* orthorhombic Dy2SrO4 [Pnma, no. 62]: r2SCAN meta-GGA r2SCAN phonon thermal conductivity in the a direction at 600 K from Boltzmann transport theory 1.71 W/(m·K), b-axis lattice thermal conductivity at 600 K from the Boltzmann transport equation with r2SCAN 3.63 W/(m·K), c-axis lattice thermal conductivity at 600 K from the Boltzmann transport equation with r2SCAN 1.70 W/(m·K), Λ_50 at 600 K (phonon BTE, r2SCAN) 11.6 nm, average lattice thermal conductivity κ_L at 600 K without isotope scattering (Boltzmann transport equation, r2SCAN) 2.35 W/(m·K), four-phonon contribution to the total scattering rate of heat-carrying phonons at 600 K (BTE, r2SCAN) 15.2 %